First-principles data

the product complex of the gas-phase ligand exchange ReF6 + AlCl3 → ReClF5 + AlCl2F (doublet) was studied in PW6B95-D3(BJ)//ωB97X-D3(BJ) (remark: not checked against measurements; strong spin-orbit coupling is left out), where its enthalpy change from the free reactants at 298 K equals -81.4 kJ mol⁻¹.

Ga located at the Σ5 (001) twist grain boundary of bcc Mo (one solute atom per 0.99 nm²) was studied in r2SCAN (remark: only its sign was checked against measurements), where its change in ideal work of separation per segregant atom, Rice-Wang thermodynamic model, segregant remaining at its as-fractured site (negative if embrittling) equals -0.98 eV and its ΔW_sep (solute at its as-cleaved surface site) equals -0.16 J m-2.

An N atom (bonded to 3 H, and to Al of the surface) of intact adsorbed NH3 on clean amorphous Al2O3 surface (coverage 0.90 per nm²) was studied in r2SCAN on r2SCAN+rVV10 geometries (remark: one small patch, and a learned potential made the glass), where its ground-state Bader charge of N equals -1.34 e, its Q_Bader of N (final state, incl. core-hole charge) equals -1.42 e and its gain in QTAIM electron population of the adsorbate due to the core hole (exaggerates the charge transfer) equals 0.12.

Within HSE06 ΔSCF, an O atom (bonded to 1 H at 1.00 Å and 3 In at 2.23 to 2.33 Å; bonded to the added H; 5.8 Å into the amorphous In3GaZn2O8 from the interface) at an O vacancy with added 2 H (charge +4; 6.8 Å into the amorphous In3GaZn2O8 from the interface) in a stack of a-Al2O3/a-In3GaZn2O8 stack (remark: atoms' shifts narrowly missed their lab check; one small model of the interface; includes a wider rearrangement of the stack; an unsure alignment; the passivant doesn't stay bonded at the defect; the defect has rebonded away from its first site) is found to have a ΔE_B(O 1s) relative to the same atom in the defect-free system of 1.76 eV.